{"compound": "rhombohedral lanthanum aluminate", "space_group": "R-3c", "system": "Ca-on-La substitution", "method": "HSE06", "transition level above valence band (+1/0) [eV]": 0.13, "transition level below conduction band (+1/0) [eV]": 5.33, "transition level above valence band (0/-1) [eV]": 0.27, "transition level below conduction band (0/-1) [eV]": 5.20}
{"compound": "Ag2CdSnSe3S", "space_group": "Cm", "system": "N on Se's site, site 4b at 0.12 0.24 0.74", "method": "HSE06", "transition level above valence band (0/-1) [eV]": 0.31, "transition level below conduction band (0/-1) [eV]": 0.51}
{"compound": "YSc3O6", "space_group": "Ia-3", "system": "Sc interstitial", "method": "r2SCAN with HSE06 band edges", "remark": "further charges may be stable", "transition level above valence band (+2/+1) [eV]": 4.33, "transition level below conduction band (+2/+1) [eV]": 1.08}
{"compound": "MgBeSn2As4", "space_group": "I-4", "system": "Be vacancy", "method": "HSE06", "remark": "further charges may be stable", "transition level above valence band (+1/0) [eV]": 0.42, "transition level below conduction band (+1/0) [eV]": 0.85, "transition level above valence band (0/-2) [eV]": 0.53, "transition level below conduction band (0/-2) [eV]": 0.73}
{"compound": "AlGeO3", "space_group": "P-31m", "system": "Cl-on-O substitution", "method": "r2SCAN with HSE06 band edges", "remark": "further charges may be stable", "transition level above valence band (+1/-1) [eV]": 3.57, "transition level below conduction band (+1/-1) [eV]": 1.46}
{"compound": "TiGeTe6", "space_group": "C2/m", "system": "H interstitial defect", "method": "HSE06", "remark": "further charges may be stable", "transition level above valence band (+1/-1) [eV]": 0.47, "transition level below conduction band (+1/-1) [eV]": 0.09}
{"compound": "Ga4Sb3As", "space_group": "I-42m", "system": "Sb interstitial", "method": "HSE06", "transition level above valence band (+1/-1) [eV]": 0.54, "transition level below conduction band (+1/-1) [eV]": 0.33}
{"compound": "In3AlAs4", "space_group": "P-43m", "system": "interstitial As", "method": "HSE06", "remark": "further charges may be stable", "transition level above valence band (+3/+1) [eV]": 0.28, "transition level below conduction band (+3/+1) [eV]": 0.75, "transition level above valence band (+1/0) [eV]": 0.54, "transition level below conduction band (+1/0) [eV]": 0.49}
{"compound": "molybdenite (molybdenum disulfide)", "space_group": "P63/mmc", "system": "H–Ta complex (H_i–Ta_Mo)", "method": "HSE06", "remark": "at or just beyond a band edge in HSE06", "transition level above valence band (0/-1) [eV]": 1.37, "transition level below conduction band (0/-1) [eV]": -0.05}
{"compound": "ZnAlON", "space_group": "Pmc21", "system": "O on the N site", "method": "r2SCAN with HSE06 band edges", "transition level above valence band (+1/0) [eV]": 3.40, "transition level below conduction band (+1/0) [eV]": 0.05}
{"compound": "aluminum selenide", "space_group": "Cc", "system": "Mn-on-Al substitution, 4a position with (x, y, z) = (0.03, 0.25, 0.5)", "method": "r2SCAN+rVV10 with HSE06 band edges", "transition level above valence band (0/-1) [eV]": 0.84}
{"compound": "CuGa2AsS2", "space_group": "I-4m2", "system": "As on S's site", "method": "HSE06", "transition level above valence band (0/-1) [eV]": 0.83, "transition level below conduction band (0/-1) [eV]": 0.33}
{"compound": "Sb2Se3", "space_group": "C2/m", "system": "Sn on Sb's site, site 4i at 0.11 0 0.45", "method": "DD-RSH-CAM", "transition level above valence band (+1/-1) [eV]": 0.14, "transition level below conduction band (+1/-1) [eV]": 0.59}
{"compound": "MgCd3Te4", "space_group": "Amm2", "system": "interstitial Cd", "method": "HSE06", "remark": "further charges may be stable", "transition level above valence band (+2/0) [eV]": 1.61, "transition level below conduction band (+2/0) [eV]": 0.30}
{"compound": "Ba2WO3F4", "space_group": "Cc", "system": "W interstitial", "method": "r2SCAN with HSE06 band edges", "remark": "further charges may be stable", "transition level above valence band (+3/+1) [eV]": 4.12, "transition level below conduction band (+3/+1) [eV]": 1.17, "transition level above valence band (+1/0) [eV]": 4.63, "transition level below conduction band (+1/0) [eV]": 0.66}
{"compound": "BaY2Si2O7F2", "space_group": "P-1", "system": "V on Y's site", "method": "DD-RSH-CAM", "transition level above valence band (+2/+1) [eV]": 0.74}
{"compound": "Zn2SeS", "space_group": "R3m", "system": "Se interstitial", "method": "r2SCAN with HSE06 band edges", "transition level above valence band (+1/0) [eV]": 0.28, "transition level below conduction band (+1/0) [eV]": 2.34}
{"compound": "alpha-vanadium pentoxide", "space_group": "Pmmn", "system": "Si-on-vanadium substitution", "method": "r2SCAN+rVV10 with HSE06 band edges", "transition level above valence band (+2/+1) [eV]": 1.25, "transition level below conduction band (+2/+1) [eV]": 2.01}
{"compound": "lithium niobate-type magnesium titanate", "system": "Ti interstitial", "method": "r2SCAN with HSE06 band edges", "remark": "further charges may be stable", "transition level above valence band (+4/+3) [eV]": 3.45, "transition level below conduction band (+4/+3) [eV]": 1.66}
{"compound": "indium gallium zinc oxide", "space_group": "R3m", "system": "F-on-O substitution, 3a position with (x, y, z) = (0, 0, 0.36)", "method": "r2SCAN with HSE06 band edges", "remark": "further charges may be stable", "transition level above valence band (+1/0) [eV]": 2.98}
{"compound": "NaCaSiO3(OH)", "space_group": "P21", "system": "Ca on the Na site", "method": "r2SCAN with HSE06 band edges", "transition level above valence band (+1/-1) [eV]": 4.71, "transition level below conduction band (+1/-1) [eV]": 1.58}
{"compound": "ferroelectric orthorhombic hafnium oxide", "system": "W-on-Hf substitution", "method": "r2SCAN with HSE06 band edges", "remark": "further charges may be stable", "transition level above valence band (-1/-3) [eV]": 5.01, "transition level below conduction band (-1/-3) [eV]": 1.07}
{"compound": "AgZn2AlSe4", "space_group": "I-42m", "system": "Zn vacancy defect", "method": "HSE06", "remark": "further charges may be stable", "transition level above valence band (+2/0) [eV]": 0.20, "transition level below conduction band (+2/0) [eV]": 2.01}
{"compound": "Cu2CdSnTeSe3", "space_group": "Cm", "system": "Mn-on-Sn substitution", "method": "r2SCAN+rVV10 with HSE06 band edges", "remark": "further charges may be stable", "transition level above valence band (0/-2) [eV]": 0.49, "transition level below conduction band (0/-2) [eV]": 0.10}
{"compound": "KCu2NbSe4", "space_group": "Ama2", "system": "Mg-on-Cu substitution, 4a position with (x, y, z) = (0, 0, 0.26)", "method": "DD-RSH-CAM", "transition level above valence band (+1/0) [eV]": 1.72, "transition level below conduction band (+1/0) [eV]": 1.01, "transition level above valence band (0/-1) [eV]": 2.13, "transition level below conduction band (0/-1) [eV]": 0.60}
{"compound": "chalcopyrite CuBSe2", "system": "Br-on-Se substitution", "method": "HSE06", "transition level above valence band (+1/0) [eV]": 1.16, "transition level below conduction band (+1/0) [eV]": 1.23, "transition level above valence band (0/-1) [eV]": 1.85, "transition level below conduction band (0/-1) [eV]": 0.54}
{"compound": "Ba3CaSi2", "space_group": "Ibam", "system": "Ba vacancy defect, 4a position with (x, y, z) = (0, 0, 0.25)", "method": "HSE06", "transition level above valence band (0/-1) [eV]": 0.00, "transition level below conduction band (0/-1) [eV]": 0.34, "transition level above valence band (-1/-2) [eV]": 0.02, "transition level below conduction band (-1/-2) [eV]": 0.33}
{"compound": "CuGa2AsSe2", "space_group": "I-4m2", "system": "Se vacancy defect", "method": "HSE06", "remark": "further charges may be stable", "transition level above valence band (0/-2) [eV]": 0.81, "transition level below conduction band (0/-2) [eV]": 0.08}
{"compound": "Cu2CdSnSe2S2", "space_group": "Fmm2", "system": "Sb-on-Sn substitution", "method": "HSE06", "transition level above valence band (+1/0) [eV]": 0.59, "transition level below conduction band (+1/0) [eV]": 0.27}
{"compound": "icosahedral boron arsenide (B6As)", "system": "O-on-As substitution", "method": "HSE06", "transition level above valence band (+1/0) [eV]": 0.66, "transition level below conduction band (+1/0) [eV]": 2.75, "transition level above valence band (0/-1) [eV]": 2.30, "transition level below conduction band (0/-1) [eV]": 1.10}
{"compound": "stannite-type silver zinc tin sulfide", "system": "Zn vacancy defect", "method": "HSE06", "transition level above valence band (+1/0) [eV]": 0.04, "transition level below conduction band (+1/0) [eV]": 1.30}
{"compound": "Hf2RuPdBi2", "space_group": "I-42d", "system": "Bi vacancy defect", "method": "HSE06", "remark": "further charges may be stable", "transition level above valence band (+1/0) [eV]": 0.45, "transition level below conduction band (+1/0) [eV]": 0.10}